Computed values

crystal, symmetry, method, result
PdAg, No. 59, EAM (force field), G_VRH 37.92 GPa; VRH Young's modulus 104.1 GPa; Poisson's ratio (Hill) 0.373; longitudinal sound speed in the polycrystalline material 4.073 km s⁻¹; S-wave velocity of the polycrystalline material 1.833 km s⁻¹; elastic Debye temperature θ_D 245.5 K
NbRu2Al3, No. 123, PET-OMat-S (machine-learned potential), G_VRH 95.26 GPa; VRH Young's modulus 241.3 GPa; elastic constant C11 299.8 GPa; elastic constant C12 105.4 GPa; elastic constant C13 120.7 GPa; elastic constant C33 258.0 GPa